compound	case	functional	bond distance between Ni and the ammonia nitrogen [Å]	shortest Ni–OH2 bond length [Å]	longest Ni–OH2 bond length [Å]
aqueous [Ni(NH3)(H2O)5]³⁺	octahedral, doublet	B3LYP-D4/C-PCM with no outer waters	1.881	1.916	2.033